DFT results

1. Cd4ZnHgS6 (Cm): rSCAN (remark: doubtful: it includes the strain energy of another functional's geometry) energy of mixing from Cd2HgS3 and Cd2ZnS3 in the Imm2 structure 2.11 meV/atom